Calculated properties

| compound | symmetry | case | functional | a_iso(¹⁴N) [MHz] | axial part b of the ¹⁴N hyperfine interaction (A∥ = a_iso + 2b) [MHz] | ¹⁴N quadrupole coupling constant e²qQ/h [MHz] | integrated spin magnetization in the atom's Voronoi volume [electrons] |
|---|---|---|---|---|---|---|---|
| wurtzite AlN | P63mc | Hf–vacancy complex (Hf_Al–Va_N), charge +1, spin 1/2, about Cs symmetry, nucleus: N with 4 Al at 1.87 to 1.90 Å, 3.61 Å from the atom with the most spin, mean of 2 alike | DD-PBE0 on HSE06 geometries | 17.0 | 2.87 | -0.14 | 0.060 |